Simulation summary

We ran r2SCAN+rVV10 on Zn-doped antipolar orthorhombic Pbca Hf0.5Zr0.5O2 with 3.12% Zn on the cation sites and 1.56% charge-compensating O vacancies on the O sites (epitaxially strained to the (001) plane of the polar phase at +2% biaxial strain, in its own lowest-energy orientation, single Zr16Hf15ZnO63 SQS) and found that its effective coordination number of O is 3.4 and its mean bond length of O is 2.148 Å.